DFT results

At the derived from a search for surface states (r2SCAN) level, Ga2MgN4Sn (space group I-42m) (remark: may differ on a face or cut of like energy) shows a share of the crystal's semilocal gap that the face keeps of 73 %. According to derived from a search for surface states (r2SCAN), Ga2Mg2N4Sr (space group P4/m) (remark: may differ on a face or cut of like energy) has a share of the crystal's semilocal gap that the face keeps of 60 %. At the derived from a search for surface states (r2SCAN) level, erbium hafnate pyrochlore (remark: a learned potential puts a cut that couldn't be used 0.32 J/m² lower; 4f levels left out) shows a share of the crystal's semilocal gap that the face keeps of 46 %. At the derived from a search for surface states (r2SCAN) level, aluminum nitride (AlN) (remark: may differ on a face or cut of like energy) shows a share of the crystal's semilocal gap that the face keeps of 67 %. At the derived from a search for surface states (r2SCAN) level, Al2As3In (space group Cc) (remark: may differ on a face or cut of like energy) shows a share of the crystal's semilocal gap that the face keeps of 83 %. According to derived from a search for surface states (r2SCAN), AgDySe2 (space group I41md) (remark: a learned potential puts a cut that couldn't be used 0.10 J/m² lower; the crystal distorts in a learned potential; 4f levels left out) has a share of the crystal's semilocal gap that the face keeps of 88 %. According to derived from a search for surface states (r2SCAN), zinc-blende beryllium selenide (space group F-43m) has a share of the crystal's semilocal gap that the face keeps of 91 %. At the derived from a search for surface states (r2SCAN) level, Zn(IO3)2 (space group P21) shows a share of the crystal's semilocal gap that the face keeps of 99 %. At the derived from a search for surface states (r2SCAN) level, HfO4Sn (space group P2/c) (remark: may differ on a face or cut of like energy) shows a share of the crystal's semilocal gap that the face keeps of 68 %. According to derived from a search for surface states (r2SCAN), SrGeTeO6 (space group P312) has a share of the crystal's semilocal gap that the face keeps of 91 %. At the derived from a search for surface states (r2SCAN) level, Ga3InN4 (space group P-43m) shows a share of the crystal's semilocal gap that the face keeps of 91 %. According to derived from a search for surface states (r2SCAN), O8TiW2 (space group C2/c) has a share of the crystal's semilocal gap that the face keeps of 97 %. According to derived from a search for surface states (r2SCAN), GaGeO3 (space group P-31m) (remark: may differ on a face or cut of like energy) has a share of the crystal's semilocal gap that the face keeps of 93 %. At the derived from a search for surface states (r2SCAN) level, BeSe4Zn3 (space group I-42m) (remark: may differ on a face or cut of like energy) shows a share of the crystal's semilocal gap that the face keeps of 100 %. According to derived from a search for surface states (r2SCAN+rVV10), Cd2SeS (space group Pna21) (remark: may differ on a face or cut of like energy) has a share of the crystal's semilocal gap that the face keeps of 100 %. At the derived from a search for surface states (r2SCAN) level, O7SbY3 (space group Cmcm) shows a share of the crystal's semilocal gap that the face keeps of 75 %. According to derived from a search for surface states (r2SCAN+rVV10), chalcopyrite magnesium germanium phosphide (remark: may differ on a face or cut of like energy) has a share of the crystal's semilocal gap that the face keeps of 70 %. At the derived from a search for surface states (r2SCAN) level, BaO3Zn2 (space group Immm) (remark: may differ on a face or cut of like energy) shows a share of the crystal's semilocal gap that the face keeps of 98 %. According to derived from a search for surface states (r2SCAN), rutile stannic oxide (remark: may differ on a face or cut of like energy) has a share of the crystal's semilocal gap that the face keeps of 70 %. At the derived from a search for surface states (r2SCAN) level, karrooite (magnesium dititanate) (remark: may differ on a face or cut of like energy) shows a share of the crystal's semilocal gap that the face keeps of 90 %. According to derived from a search for surface states (r2SCAN), Ga2O7Ti2 (space group P21/c) has a share of the crystal's semilocal gap that the face keeps of 84 %. At the derived from a search for surface states (r2SCAN) level, MgGa2SiN4 (space group I-42m) (remark: may differ on a face or cut of like energy) shows a share of the crystal's semilocal gap that the face keeps of 76 %. At the derived from a search for surface states (r2SCAN) level, BaHf4N6 (space group Cmcm) shows a share of the crystal's semilocal gap that the face keeps of 65 %. According to derived from a search for surface states (r2SCAN), AlGaP2 (space group P-4m2) (remark: may differ on a face or cut of like energy) has a share of the crystal's semilocal gap that the face keeps of 76 %.